First-principles data

According to ωB97X-D3(BJ), the transition state of the gas-phase protolysis ZrCl2I2 + HI → ZrClI3 + HCl (singlet path) has a Zr-Cl distance (breaking bond) of 2.53 Å, a Zr-Cl Mayer bond order (breaking bond) of 0.67, a H-I distance (breaking bond) of 1.84 Å, a H-I Mayer bond order (breaking bond) of 0.52, a Zr-I distance (forming bond) of 2.94 Å and a Zr-I Mayer bond order (forming bond) of 0.62.